We ran r2SCAN+rVV10 with HSE06 band edges on a HfRu(110) [Pm-3m] contact to RbO(011) [Immm] (remark: this method failed a lab check: a barrier's change between two metals on one substrate) and found that its n-type SBH is 1.40 eV and its p-type SBH is 2.10 eV.
We ran r2SCAN+rVV10 with HSE06 band edges on a TbMg(100) [Pm-3m] contact to Cu2ZnSnSe4(100) [I-4] (remark: this method failed a lab check: a barrier's change between two metals on one substrate; 4f levels left out) and found that its n-type SBH is 0.262 eV and its p-type SBH is 0.501 eV.
When a TmAu(110) [Pm-3m] contact to ScPdSb(110) [F-43m] is calculated with r2SCAN+rVV10 with HSE06 band edges (remark: this method failed a lab check: a barrier's change between two metals on one substrate; 4f levels left out), the n-type SBH is 0.428 eV and the p-type SBH is -0.0284 eV.
We ran r2SCAN+rVV10 with HSE06 band edges on CuAu(101) on PbF2(111) (fluorite structure) and found that its n-type SBH is 2.51 eV.
When P-6m2 ZrTe(10-10) on P21/c As2S3(010), fit 2 is calculated with r2SCAN+rVV10 with HSE06 band edges (remark: this method failed a lab check: a barrier's change between two metals on one substrate), the n-type SBH is 1.14 eV and the p-type SBH is 1.57 eV.
We ran r2SCAN+rVV10 with HSE06 band edges on a Gd2BiO2(001) [I4/mmm] contact to Sb2Se3(100) [Pnma] (remark: this method failed a lab check: a barrier's change between two metals on one substrate; 4f levels left out) and found that its n-type SBH is 1.15 eV and its p-type SBH is 0.194 eV.
We ran r2SCAN+rVV10 with HSE06 band edges on a Nb3Al2C(100) [P4132] contact to NaI(100) [Fm-3m] (remark: this method failed a lab check: a barrier's change between two metals on one substrate) and found that its n-type SBH is 1.12 eV and its p-type SBH is 3.35 eV.
When an YP(100) [Fm-3m] contact to KAgO(110) [I4/mmm] is calculated with r2SCAN+rVV10 with HSE06 band edges (remark: this method failed a lab check: a barrier's change between two metals on one substrate), the n-type SBH is 0.175 eV and the p-type SBH is 2.78 eV.
We ran r2SCAN+rVV10 with HSE06 band edges on an Au(111) [Fm-3m] contact to LiTaO3(11-20) [R3c] (remark: this method failed a lab check: a barrier's change between two metals on one substrate) and found that its n-type SBH is 1.65 eV and its p-type SBH is 3.59 eV.
When Fm-3m Au(111) on P3121 GaPO4(0001) is calculated with r2SCAN+rVV10 with HSE06 band edges (remark: this method failed a lab check: a barrier's change between two metals on one substrate), the n-type SBH is 3.21 eV and the p-type SBH is 3.50 eV.
When a TiRe(100) [Pm-3m] contact to BaMg2As2(10-11) [P-3m1], fit 2 is calculated with r2SCAN+rVV10 with HSE06 band edges (remark: this method failed a lab check: a barrier's change between two metals on one substrate), the n-type SBH is 0.336 eV and the p-type SBH is 1.24 eV.
We ran r2SCAN+rVV10 with HSE06 band edges on a film of Ni(001) on zircon-structured ZrSiO4(101) and found that its n-type SBH is 2.82 eV.